First-principles data

Q: What does PBEsol give for a (110) film of Ga2PAs (about 10 Å thick, with Sb for the outermost As)?
A: The VBM depth below vacuum is 4.67 eV.

Task: estimate the r2SCAN result for the (0 1 0) facet of ordered In₀.₅Al₀.₅Se [#15] (12.1 Å thick film).
Answer: VBM depth below vacuum 5.78 eV

Q: What does HSE06 give for a (100) film of HfZrSn2S8 (about 12 Å thick, with Se for the outermost S)?
A: The VBM depth below vacuum is 6.26 eV.

Q: What does TM give for the (1 1 0) facet of PbSe₂ [#205] (5.1 Å thick film)?
A: The VBM depth below vacuum is 4.74 eV.

Task: estimate the mBEEF result for the (0 1 0) facet of MgCdSSe [#6] (18.7 Å thick film).
Answer: VBM depth below vacuum 6.48 eV

Q: What does HSE06 give for the (1 0 0) facet of ZnSeF [#5] (10.2 Å thick film)?
A: The VBM depth below vacuum is 6.27 eV.

Task: estimate the TASK result for a sheet of SbTeCl [P3m1] (2 layers) (remark: doubtful).
Answer: VBM depth below vacuum 6.96 eV

Q: What does HSE06@PBE give for the (1 0 1) facet of scheelite-type NaReO₄ (9.8 Å thick film)?
A: The VBM depth below vacuum is 8.24 eV.

Q: What does r2SCAN+rVV10 give for the (1 0 0) facet of CaMgGe [#62] (7.4 Å thick film)?
A: The VBM depth below vacuum is 2.07 eV.

Q: What does r2SCAN+D3(BJ) give for a two-dimensional crystal of Sb₄S₂SeTe₃ [#8] (thickness of 2 layers) (remark: doubtful)?
A: The VBM depth below vacuum is 5.99 eV.

Q: What does HSE06+D3(BJ) give for a (112̄0)-oriented slab of ordered Mg₀.₅Hg₀.₅I (approximately 8 Å thick, indexed in the ordered unit cell, with Br on the outermost I sites)?
A: The VBM depth below vacuum is 5.38 eV.

Task: estimate the r2SCAN-L result for a two-dimensional crystal of SnZnSe₂ [#186] (thickness of 2 layers) (remark: doubtful).
Answer: VBM depth below vacuum 6.26 eV

Task: estimate the HSE06 result for the (010) surface of HgZn2SSe2 [Imm2] (6.1 Å film).
Answer: VBM depth below vacuum 5.92 eV

Q: What does HSE06 give for the (1 0 0) facet of InAl₂P₂As [#119] (4.0 Å thick film)?
A: The VBM depth below vacuum is 5.99 eV.

Q: What does r2SCAN give for the (10-10) surface of KRhSe2 [P-3m1] (9.9 Å film)?
A: The VBM depth below vacuum is 4.17 eV.

Task: estimate the rVV10 result for a two-dimensional crystal of ordered PtS₀.₅Se₁.₅ [#11] (thickness of 2 layers).
Answer: VBM depth below vacuum 5.31 eV

Task: estimate the HISS result for vanadium at the W position (next to 5 S and 1 Te) in a sheet of ordered WS₁.₅Te₀.₅ (1 in every 12 substituted) (remark: doubtful).
Answer: VBM depth below vacuum 6.24 eV

Q: What does LDA give for a two-dimensional crystal of SiTe [#5] (thickness of 3 layers)?
A: The VBM depth below vacuum is 4.12 eV.

Q: What does PBEsol give for the (0 0 1) facet of Sc₂S₃ [#70] (16.4 Å thick film)?
A: The VBM depth below vacuum is 5.45 eV.

Q: What does rSCAN give for a two-dimensional crystal of ordered InSe₀.₂₅S₀.₇₅ (remark: doubtful)?
A: The VBM depth below vacuum is 6.50 eV.

Q: What does r2SCAN+D3(BJ)-ATM give for the (1 0 0) facet of ordered CdS₀.₅Se₀.₅ [#59] (3.9 Å thick film)?
A: The VBM depth below vacuum is 5.52 eV.

Q: What does HSE06 give for the (112̄0) facet of EuAuAs [#194] (4.4 Å thick film)?
A: The VBM depth below vacuum is 4.16 eV.

Q: What does PBEsol give for the (1 1 0) facet of Ge₅Si [#12] (hydrogen-terminated film, 7.6 Å thick)?
A: The VBM depth below vacuum is 4.81 eV.

Task: estimate the HSE06 result for the (110) surface of CdZnTe2 [Pmc21] (11.5 Å film).
Answer: VBM depth below vacuum 5.74 eV

Q: What does PBEsol give for the (0 1 0) facet of NaSnF₂Cl [#11] (9.9 Å thick film)?
A: The VBM depth below vacuum is 5.75 eV.

Q: What does r2SCAN+rVV10 give for a two-dimensional crystal of VSe₂?
A: The VBM depth below vacuum is 5.96 eV.

Q: What does PBEsol give for the (112̄0) facet of InAl₃PAs₃ [#156] (10.1 Å thick film)?
A: The VBM depth below vacuum is 5.27 eV.

Task: estimate the r2SCAN result for the (1 1 0) facet of HfGeO₄ [#141] (11.8 Å thick film).
Answer: VBM depth below vacuum 8.13 eV

Task: estimate the HSE06 result for Sb substituting for S (site 1 of 2) in a sheet of TiS2I2 (1 in 12) (remark: doubtful).
Answer: VBM depth below vacuum 5.64 eV

Q: What does MS0 give for the (0 1 0) facet of BaV₂O₆ [#12] (3.7 Å thick film)?
A: The VBM depth below vacuum is 7.16 eV.

Q: What does HSE06 give for the (010) surface of MgBeCd2Te4 [Cm] (6.6 Å film)?
A: The VBM depth below vacuum is 5.85 eV.

Q: What does PBEsol give for the (0 1 0) facet of LiAlSe₂ [#33] (8.3 Å thick film)?
A: The VBM depth below vacuum is 6.22 eV.